Calculated properties

Formula; Space group; System; Theory; Remark; Seebeck coefficient at 300 K (doping 1e+18 per cm³) [μV/K]; Seebeck coefficient at 300 K (doping 1e+19 per cm³) [μV/K]; Seebeck coefficient at 300 K (doping 1e+20 per cm³) [μV/K]; Seebeck coefficient at 300 K (doping 1e+21 per cm³) [μV/K]
triclinic AuSeO3; P-1; electrons in the conduction band; r²SCAN + spin-orbit coupling; The undoped crystal's own electrons and holes change the coefficient by 10 μV/K or more up to 10¹⁸ per cm³ at 900 K, and the second set's often at heavier doping and lower temperature too. Those values hang on the gap, and on giving electrons and holes the same relaxation time. r2SCAN usually makes a gap too narrow. HSE06 gives these bands a gap of 2.17 eV; -664; -467; -276; -125